- strontium gallium phosphide Sr8Ga2P (#12): r²SCAN calculated band gap 0.00 eV
- Sr2Rh2Cu intermetallic (#71): r²SCAN bulk modulus 70 GPa